DFT results

| formula | theory | remark | result |
|---|---|---|---|
| Ni migration along the hcp Ru (11-24)[1-100] symmetric tilt GB | PBEsol | the same calculation in r2SCAN missed its lab check | energy of the substitutional Ni above the most stable state of Ni there 0.00 eV; energy of the pair of substitutional Ni and a vacancy on Ru sites above the most stable state of Ni there 1.45 eV; energy of the Ni interstitial or interstitialcy above the most stable state of Ni there 0.26 eV |
| transgranular (lattice) diffusion of Ni in fcc Rh | PBEsol | the same calculation in r2SCAN missed its lab check | energy of the substitutional Ni above the most stable state of Ni there 0.00 eV; energy of the pair of substitutional Ni and a vacancy on Rh sites above the most stable state of Ni there 2.03 eV |